Calculated properties

Within rev-vdW-DF2, subsurface interstitial F under the Co/Si-terminated CoSi(100) surface (1.3 F atoms/nm², most stable site up to 2.15 Å deep) is found to have a frozen-host frequency of the lowest-lying of the three vibrational modes of the fluorine atom of 244 cm⁻¹, a wavenumber ν̃ of the second highest of three localised fluorine vibrations in a static lattice of 353 cm⁻¹ and a F vib. freq. (fixed host, max. of 3 modes) of 410 cm⁻¹.
one additional F atom incorporated in an amorphous Ru72B28 matrix (in one cell, at the highest saddle of the easiest endless path, with nearby atoms Ru 2.06, Ru 2.08, Ru 2.08, Ru 2.14, Ru 2.60 Å away) was studied in r2SCAN (remark: a learned potential made the glass; no mode is imaginary here, as the unstable one also moves the host), where its F vib. freq. (lowest of 3, fixed host) equals 272 cm⁻¹, its frozen-host F vibrational frequency ν2 (second of three in ascending order) equals 422 cm⁻¹ and its ω_max of the three F vibrational modes in the frozen-host approximation equals 465 cm⁻¹.